Relaxed structures from a DFT study of interstitial Be at the 90° Shockley partial in Si (Fd-3m)

They can include metastable forms and reference structures, such as a clean host or a free molecule. Learned potentials proposed many of the starting structures, and made any amorphous part.

The defect in the dipole's cell (BeSi576), relaxed in r2SCAN:
577
Lattice="18.8602 -18.9094 0.0129 21.0645 18.9094 -0.0214 0 0 15.3992" pbc="T T T"
Si 19.64 -16.151 0.01
Si 21.827 -15.345 0.015
Si 21.737 -12.988 0.012
Si 17.272 -12.222 0.008
Si 23.922 -12.155 0.013
Si 17.251 -9.856 0.009
Si 23.902 -9.812 0.012
Si 19.479 -9.063 0.011
Si 19.514 -6.702 0.016
Si 26.14 -6.684 0.011
Si 8.262 -5.885 0.005
Si 15.067 -5.909 0.005
Si 21.742 -5.906 0.017
Si 28.355 -5.92 0.032
Si 34.86 -3.677 -0.003
Si 21.844 -3.55 0.022
Si 15.168 -3.541 0.007
Si 3.69 -2.754 0.013
Si 17.441 -2.765 0.011
Si 24.072 -2.749 0.026
Si 17.73 -0.414 0.02
Si 24.267 -0.393 0.042
Si 1.1 0.398 0.02
Si 19.965 0.394 0.009
Si 20.243 2.743 0.015
Si 26.914 2.74 0.022
Si 7.338 2.793 0
Si 13.738 2.892 0.021
Si 22.487 3.548 0.018
Si 15.947 3.599 0.012
Si 29.316 5.841 0.02
Si 16.012 5.934 0.012
Si 22.605 5.906 0.009
Si 31.58 6.606 -0.012
Si 18.223 6.702 0.006
Si 24.845 6.69 0.013
Si 18.252 9.046 0.004
Si 11.644 9.067 -0.007
Si 24.886 9.055 0.003
Si 13.855 9.815 0.024
Si 20.458 9.845 -0.003
Si 27.121 9.837 0.008
Si 20.431 12.2 -0.009
Si 27.104 12.211 -0.005
Si 16.045 12.907 -0.01
Si 22.638 12.996 -0.01
Si 22.549 15.354 -0.015
Si 18.139 16.124 -0.017
Si 28.429 -3.573 0.062
Si 30.645 -2.844 0.141
Si 3.362 -0.395 0.075
Si 7.633 0.43 0.068
Si 26.488 0.408 0.055
Si 29.227 3.453 0.056
Si 13.843 12.144 0.054
Si 13.346 0.609 0.268
Si 31.206 -0.598 0.645
Si 11.132 0.617 1.258
Si 33.39 -0.637 1.681
Si 11.723 -3.431 1.804
Si 10.572 2.868 1.762
Si 16.311 -16.159 1.921
Si 18.513 -15.351 1.931
Si 18.414 -12.995 1.93
Si 25.023 -12.954 1.924
Si 13.884 -12.276 1.926
Si 20.623 -12.2 1.933
Si 13.886 -9.881 1.923
Si 20.594 -9.845 1.933
Si 27.188 -9.812 1.911
Si 9.428 -9.053 1.933
Si 16.126 -9.076 1.936
Si 29.407 -9.091 1.93
Si 22.803 -9.041 1.938
Si 29.411 -6.772 1.94
Si 16.164 -6.698 1.942
Si 22.835 -6.691 1.94
Si 9.438 -6.646 1.923
Si 18.41 -5.916 1.943
Si 25.051 -5.905 1.935
Si 11.689 -5.833 1.865
Si 25.141 -3.554 1.943
Si 4.842 -3.53 1.942
Si 33.786 -2.926 1.926
Si 20.762 -2.757 1.948
Si 14.059 -2.708 1.912
Si 27.572 -0.422 1.932
Si 37.735 0.397 1.896
Si 16.958 2.747 1.942
Si 4.076 2.764 1.93
Si 32.713 3.352 1.906
Si 19.182 3.54 1.944
Si 6.226 3.612 1.904
Si 12.705 3.729 1.925
Si 32.707 5.773 1.906
Si 19.291 5.894 1.934
Si 25.957 5.898 1.942
Si 12.73 6.037 1.933
Si 14.947 6.73 1.937
Si 21.513 6.697 1.934
Si 8.34 6.774 1.864
Si 28.256 9.04 1.934
Si 14.958 9.056 1.945
Si 21.554 9.056 1.927
Si 17.16 9.83 1.931
Si 23.777 9.852 1.926
Si 17.136 12.168 1.929
Si 23.76 12.215 1.92
Si 19.322 12.981 1.918
Si 25.983 13.014 1.921
Si 19.236 15.331 1.909
Si 21.416 16.142 1.909
Si 21.103 18.501 1.914
Si 31.608 -6.019 2.013
Si 18.513 -3.553 1.95
Si 27.357 -2.78 1.971
Si 7.066 -2.704 1.952
Si 14.526 -0.378 2.015
Si 20.975 -0.401 1.964
Si 4.489 0.418 1.995
Si 16.744 0.393 1.972
Si 23.209 0.411 1.957
Si 30.352 2.636 1.995
Si 23.569 2.754 1.95
Si 25.85 3.532 1.966
Si 28.223 6.646 1.96
Si 31.605 -3.696 2.071
Si 6.8 -0.337 2.104
Si 29.795 0.327 2.256
Si 11.233 -0.344 3.464
Si 34.322 0.33 3.651
Si 9.464 3.688 3.697
Si 15.061 -13.02 3.847
Si 26.089 -9.064 3.844
Si 12.774 -9.042 3.84
Si 12.793 -6.641 3.822
Si 8.318 -3.391 3.85
Si 10.664 -2.653 3.752
Si 36.615 -0.423 3.772
Si 1.116 0.407 3.836
Si 26.512 0.374 3.839
Si 33.987 2.688 3.804
Si 13.676 2.781 3.832
Si 36.208 3.524 3.82
Si 9.446 6.013 3.767
Si 31.602 6.622 3.84
Si 27.144 9.871 3.85
Si 20.424 12.191 3.843
Si 27.148 12.26 3.841
Si 22.628 12.989 3.841
Si 22.535 15.344 3.834
Si 18.132 16.137 3.829
Si 19.643 -16.147 3.858
Si 21.829 -15.341 3.864
Si 21.73 -12.99 3.859
Si 17.284 -12.219 3.855
Si 23.923 -12.191 3.858
Si 10.545 -9.881 3.853
Si 17.261 -9.854 3.856
Si 23.89 -9.847 3.859
Si 19.487 -9.063 3.859
Si 19.523 -6.704 3.862
Si 26.097 -6.736 3.859
Si 28.313 -6.033 3.86
Si 15.055 -5.879 3.866
Si 21.748 -5.905 3.865
Si 8.327 -5.807 3.857
Si 28.339 -3.725 3.872
Si 21.852 -3.55 3.866
Si 34.846 -3.633 3.874
Si 15.127 -3.501 3.875
Si 3.667 -2.759 3.857
Si 17.419 -2.751 3.879
Si 24.079 -2.755 3.867
Si 3.346 -0.4 3.863
Si 17.697 -0.399 3.947
Si 24.288 -0.4 3.86
Si 13.427 0.422 3.906
Si 19.956 0.396 3.919
Si 20.248 2.745 3.874
Si 26.967 2.707 3.888
Si 7.291 2.896 3.857
Si 29.308 3.426 3.949
Si 15.893 3.545 3.861
Si 22.492 3.551 3.874
Si 29.344 5.824 3.899
Si 15.989 5.895 3.86
Si 22.612 5.913 3.861
Si 18.203 6.678 3.856
Si 24.855 6.704 3.862
Si 11.639 6.775 3.855
Si 18.242 9.025 3.851
Si 11.639 9.095 3.863
Si 24.903 9.075 3.851
Si 13.861 9.808 3.875
Si 20.446 9.836 3.85
Si 13.854 12.129 3.9
Si 16.037 12.937 3.859
Si 30.481 -2.875 3.996
Si 7.709 0.607 4.12
Si 29.911 -0.621 4.468
Si 9.909 0.609 5.124
Si 27.724 -0.6 5.569
Si 10.44 2.855 5.63
Si 11.713 -3.44 5.739
Si 33.463 -0.434 5.662
Si 37.727 0.394 5.693
Si 8.353 6.754 5.718
Si 21.127 18.511 5.736
Si 16.301 -16.16 5.772
Si 18.507 -15.358 5.784
Si 18.412 -12.999 5.785
Si 25.019 -12.939 5.798
Si 13.939 -12.213 5.774
Si 20.62 -12.207 5.787
Si 20.589 -9.851 5.788
Si 13.916 -9.837 5.765
Si 27.194 -9.821 5.766
Si 9.429 -9.052 5.78
Si 16.151 -9.053 5.78
Si 22.797 -9.056 5.785
Si 29.401 -9.059 5.798
Si 9.437 -6.65 5.78
Si 16.184 -6.686 5.78
Si 22.824 -6.709 5.791
Si 29.404 -6.736 5.807
Si 31.614 -6.007 5.828
Si 18.43 -5.909 5.788
Si 25.035 -5.934 5.786
Si 11.684 -5.838 5.761
Si 18.538 -3.551 5.79
Si 25.104 -3.597 5.795
Si 4.827 -3.542 5.772
Si 27.316 -2.884 5.783
Si 20.79 -2.752 5.796
Si 33.723 -2.803 5.762
Si 7.037 -2.707 5.766
Si 14.018 -2.702 5.823
Si 21.069 -0.403 5.816
Si 4.329 0.412 5.814
Si 23.315 0.403 5.814
Si 16.938 2.743 5.793
Si 30.632 2.682 5.848
Si 4.075 2.776 5.779
Si 23.59 2.755 5.794
Si 19.168 3.535 5.79
Si 25.864 3.532 5.794
Si 32.86 3.501 5.763
Si 6.231 3.635 5.8
Si 12.652 3.586 5.759
Si 12.697 5.932 5.768
Si 19.285 5.891 5.782
Si 25.964 5.899 5.784
Si 32.783 5.874 5.76
Si 14.913 6.684 5.783
Si 21.507 6.694 5.781
Si 28.22 6.673 5.792
Si 14.942 9.02 5.791
Si 21.552 9.052 5.774
Si 28.254 9.057 5.776
Si 17.15 9.802 5.774
Si 23.774 9.846 5.772
Si 17.138 12.141 5.766
Si 23.755 12.208 5.764
Si 19.318 12.982 5.764
Si 25.974 13.006 5.761
Si 19.238 15.339 5.754
Si 21.422 16.147 5.758
Si 31.595 -3.685 5.868
Si 6.535 -0.372 5.878
Si 16.57 0.402 5.866
Si 14.252 -0.339 5.957
Si 31.273 0.375 6.054
Si 9.816 -0.373 7.308
Si 10.414 -2.682 7.596
Si 36.748 -0.416 7.642
Si 26.829 0.338 7.618
Si 34.538 0.36 7.572
Si 9.459 3.681 7.589
Si 9.437 6.005 7.646
Si 19.638 -16.149 7.714
Si 21.826 -15.344 7.717
Si 15.07 -13.003 7.706
Si 21.736 -12.987 7.714
Si 17.291 -12.206 7.712
Si 23.921 -12.155 7.715
Si 10.55 -9.868 7.707
Si 17.264 -9.84 7.712
Si 23.901 -9.812 7.714
Si 12.787 -9.058 7.693
Si 19.49 -9.052 7.714
Si 26.109 -9.028 7.692
Si 12.818 -6.672 7.673
Si 19.528 -6.691 7.718
Si 26.138 -6.687 7.711
Si 8.264 -5.884 7.704
Si 15.074 -5.901 7.707
Si 21.758 -5.897 7.719
Si 28.351 -5.92 7.732
Si 28.408 -3.574 7.739
Si 34.836 -3.646 7.656
Si 8.192 -3.51 7.695
Si 15.172 -3.535 7.709
Si 21.869 -3.538 7.725
Si 3.692 -2.752 7.713
Si 17.447 -2.761 7.715
Si 24.108 -2.744 7.723
Si 17.738 -0.412 7.725
Si 24.485 -0.404 7.682
Si 1.105 0.401 7.719
Si 19.978 0.393 7.715
Si 20.246 2.743 7.712
Si 27.022 2.704 7.678
Si 34.016 2.694 7.691
Si 7.336 2.794 7.701
Si 13.733 2.892 7.722
Si 29.329 3.449 7.707
Si 22.49 3.547 7.71
Si 36.225 3.54 7.691
Si 15.941 3.601 7.714
Si 29.356 5.845 7.697
Si 16.009 5.934 7.712
Si 22.605 5.906 7.705
Si 31.61 6.641 7.685
Si 11.64 6.749 7.689
Si 18.22 6.701 7.706
Si 24.846 6.691 7.702
Si 18.252 9.044 7.701
Si 11.64 9.074 7.699
Si 24.887 9.056 7.698
Si 13.856 9.806 7.713
Si 20.456 9.848 7.697
Si 27.119 9.85 7.694
Si 13.847 12.133 7.73
Si 20.432 12.202 7.689
Si 27.103 12.22 7.688
Si 16.037 12.928 7.674
Si 22.638 12.999 7.69
Si 22.552 15.357 7.684
Si 18.127 16.129 7.672
Si 30.628 -2.858 7.829
Si 3.365 -0.393 7.774
Si 7.633 0.431 7.768
Si 13.338 0.61 7.97
Si 31.199 -0.598 8.206
Si 11.128 0.617 8.96
Si 33.361 -0.632 9.321
Si 11.723 -3.429 9.506
Si 10.569 2.869 9.463
Si 16.314 -16.158 9.635
Si 18.516 -15.348 9.641
Si 18.417 -12.992 9.637
Si 25.023 -12.952 9.626
Si 13.897 -12.26 9.631
Si 20.626 -12.195 9.638
Si 13.894 -9.868 9.626
Si 20.601 -9.839 9.637
Si 27.188 -9.808 9.615
Si 16.134 -9.067 9.639
Si 29.401 -9.076 9.638
Si 9.43 -9.046 9.634
Si 22.811 -9.032 9.641
Si 16.171 -6.691 9.644
Si 22.85 -6.68 9.643
Si 9.439 -6.641 9.626
Si 18.42 -5.91 9.644
Si 25.069 -5.888 9.64
Si 11.69 -5.83 9.568
Si 4.842 -3.53 9.642
Si 25.175 -3.534 9.65
Si 33.784 -2.919 9.598
Si 20.782 -2.751 9.646
Si 14.059 -2.707 9.612
Si 21.054 -0.401 9.634
Si 23.33 0.396 9.592
Si 37.739 0.397 9.589
Si 16.957 2.75 9.641
Si 23.598 2.748 9.62
Si 4.075 2.765 9.631
Si 32.744 3.39 9.611
Si 19.182 3.542 9.638
Si 25.879 3.512 9.604
Si 6.225 3.614 9.605
Si 12.703 3.73 9.626
Si 32.724 5.801 9.608
Si 19.291 5.895 9.631
Si 25.968 5.887 9.613
Si 12.729 6.037 9.634
Si 14.945 6.733 9.636
Si 21.512 6.699 9.629
Si 28.219 6.677 9.611
Si 8.339 6.777 9.567
Si 14.956 9.059 9.641
Si 21.555 9.057 9.624
Si 28.253 9.061 9.611
Si 17.159 9.83 9.621
Si 23.777 9.852 9.621
Si 17.136 12.167 9.607
Si 23.76 12.215 9.618
Si 19.321 12.983 9.613
Si 25.983 13.014 9.619
Si 19.233 15.332 9.598
Si 21.414 16.143 9.604
Si 21.105 18.503 9.609
Si 29.404 -6.751 9.652
Si 31.619 -6.054 9.688
Si 31.628 -3.746 9.731
Si 18.528 -3.546 9.65
Si 7.065 -2.704 9.653
Si 27.399 -2.75 9.671
Si 14.523 -0.378 9.713
Si 27.726 -0.402 9.682
Si 4.489 0.419 9.697
Si 16.739 0.396 9.667
Si 30.397 2.707 9.689
Si 6.8 -0.337 9.804
Si 29.976 0.392 9.895
Si 11.231 -0.344 11.165
Si 34.302 0.28 11.336
Si 9.464 3.688 11.398
Si 12.772 -9.044 11.543
Si 26.105 -9.034 11.548
Si 12.793 -6.642 11.524
Si 34.864 -3.66 11.537
Si 10.663 -2.652 11.453
Si 36.612 -0.426 11.457
Si 1.114 0.406 11.537
Si 26.565 0.406 11.549
Si 33.953 2.636 11.516
Si 13.678 2.78 11.531
Si 22.504 3.545 11.548
Si 36.18 3.499 11.534
Si 22.617 5.908 11.549
Si 9.447 6.013 11.467
Si 31.591 6.621 11.538
Si 24.86 6.695 11.541
Si 18.241 9.029 11.546
Si 24.904 9.068 11.541
Si 20.446 9.835 11.548
Si 27.144 9.868 11.544
Si 20.422 12.19 11.54
Si 27.147 12.258 11.539
Si 16.044 12.918 11.54
Si 22.626 12.987 11.54
Si 22.531 15.343 11.532
Si 18.138 16.135 11.521
Si 19.647 -16.145 11.563
Si 21.833 -15.336 11.567
Si 15.045 -13.042 11.554
Si 21.737 -12.983 11.562
Si 17.272 -12.229 11.561
Si 23.93 -12.177 11.56
Si 10.546 -9.881 11.558
Si 17.256 -9.862 11.559
Si 23.904 -9.829 11.561
Si 19.484 -9.064 11.562
Si 19.527 -6.703 11.563
Si 26.129 -6.695 11.566
Si 15.054 -5.879 11.565
Si 21.754 -5.899 11.566
Si 28.343 -5.948 11.579
Si 8.326 -5.806 11.559
Si 28.406 -3.611 11.591
Si 15.129 -3.501 11.573
Si 21.868 -3.543 11.568
Si 8.316 -3.391 11.551
Si 3.664 -2.763 11.557
Si 17.421 -2.75 11.573
Si 24.101 -2.741 11.569
Si 3.344 -0.403 11.563
Si 17.712 -0.399 11.627
Si 24.328 -0.388 11.551
Si 13.426 0.422 11.605
Si 19.979 0.393 11.58
Si 20.257 2.745 11.56
Si 26.942 2.751 11.567
Si 7.292 2.896 11.557
Si 15.894 3.548 11.561
Si 29.233 3.543 11.568
Si 15.989 5.899 11.56
Si 29.315 5.904 11.556
Si 18.204 6.68 11.554
Si 11.639 6.776 11.555
Si 11.639 9.096 11.562
Si 13.861 9.808 11.575
Si 13.855 12.128 11.598
Si 30.609 -2.889 11.667
Si 30.884 -0.572 11.822
Si 7.708 0.607 11.821
Si 9.909 0.609 12.825
Si 33.508 -0.587 13.344
Si 10.442 2.854 13.329
Si 11.712 -3.441 13.438
Si 29.537 0.444 13.373
Si 37.716 0.382 13.392
Si 8.354 6.756 13.417
Si 21.12 18.508 13.436
Si 16.295 -16.172 13.475
Si 18.502 -15.362 13.485
Si 18.41 -13.003 13.485
Si 25.022 -12.938 13.497
Si 13.877 -12.288 13.474
Si 20.62 -12.204 13.487
Si 13.882 -9.888 13.465
Si 20.593 -9.847 13.488
Si 27.197 -9.82 13.465
Si 9.425 -9.055 13.482
Si 16.125 -9.084 13.479
Si 29.4 -9.057 13.495
Si 22.803 -9.043 13.485
Si 9.435 -6.652 13.481
Si 16.169 -6.708 13.479
Si 22.836 -6.692 13.492
Si 29.407 -6.733 13.508
Si 31.619 -6.021 13.539
Si 18.417 -5.922 13.484
Si 25.051 -5.902 13.491
Si 11.682 -5.84 13.461
Si 18.528 -3.56 13.485
Si 25.138 -3.555 13.504
Si 4.826 -3.548 13.473
Si 33.789 -2.906 13.467
Si 20.779 -2.757 13.489
Si 27.367 -2.812 13.523
Si 7.035 -2.708 13.466
Si 14.019 -2.702 13.521
Si 27.44 -0.468 13.542
Si 21.044 -0.405 13.495
Si 4.326 0.411 13.515
Si 23.275 0.41 13.484
Si 16.945 2.743 13.489
Si 30.312 2.686 13.489
Si 4.079 2.775 13.479
Si 23.569 2.76 13.488
Si 32.719 3.316 13.463
Si 19.178 3.534 13.482
Si 6.233 3.635 13.5
Si 12.654 3.584 13.458
Si 25.833 3.55 13.487
Si 32.698 5.755 13.461
Si 12.7 5.93 13.465
Si 19.289 5.892 13.479
Si 25.95 5.912 13.481
Si 14.914 6.689 13.486
Si 21.514 6.689 13.476
Si 28.206 6.681 13.493
Si 14.941 9.027 13.497
Si 21.554 9.048 13.471
Si 28.247 9.06 13.479
Si 17.151 9.802 13.474
Si 23.777 9.839 13.469
Si 17.137 12.141 13.464
Si 23.754 12.202 13.462
Si 19.318 12.979 13.464
Si 25.975 12.998 13.463
Si 19.235 15.335 13.454
Si 21.419 16.145 13.458
Si 31.631 -3.704 13.589
Si 6.533 -0.373 13.578
Si 16.58 0.401 13.552
Si 14.259 -0.339 13.651
Be 31.535 0.052 13.969
Si 9.817 -0.374 15.008
Si 10.413 -2.683 15.294
Si 36.746 -0.424 15.349
Si 34.52 0.304 15.278
Si 9.461 3.68 15.288
Si 9.439 6.003 15.343
Si 15.047 -13.033 15.401
Si 10.54 -9.891 15.404
Si 12.774 -9.075 15.39
Si 26.11 -9.026 15.39
Si 12.812 -6.684 15.37
Si 8.191 -3.511 15.394
Si 33.973 2.628 15.385
Si 36.186 3.509 15.38
Si 11.643 6.744 15.384
